Computed values

Formula & Case & Functional & Remark & Result \\
\hline
H interstitial at the SiO₂/Si₀.₇₅Ge₀.₂₅(001) interface (Si₀.₇₅Ge₀.₂₅ strained to Si) & 1.9 Å from interface 2 in a-SiO₂, bonded to 1 O for q = +1 and to 1 Si for q = -1 & TASK & one site in one model; a lower state of another sort isn't counted; its depth differs with its charge; the same calculation in HSE06 missed its lab check & Et − Ev (+1/-1), Si₀.₇₅Ge₀.₂₅ 0.27 eV \\
gaseous C3F8 & name: octafluoropropane & r2SCAN-D4//ωB97X-D3(BJ) & this method's mean absolute error is over its lab check's limit & VIE 12.56 eV \\